Calculated properties

## missing O atom near the interface of amorphous La$_2$O$_3$ with amorphous SiO$_2$, 3.1 angstroms inside the La$_2$O$_3$ (amorphous) from interface 1
DFT (r2SCAN) results
remark: one site in one model; the glass itself may hold the carrier; the same calculation in HSE06 missed its lab check
(+1/0) charge transition level above the VBM of amorphous La$_2$O$_3$: 3.36 eV
(0/-1) charge transition level above the VBM of amorphous La$_2$O$_3$: 3.62 eV

## an O vacancy near the interface of amorphous La2O3 on amorphous HfO2, 2.3 Å into the amorphous HfO2 from interface 1, at a site bonded to 3 Hf
TASK results
remark: one site in one model; the same calculation in HSE06 missed its lab check
(+1/0) charge transition level above the VBM of amorphous La$_2$O$_3$: 3.13 eV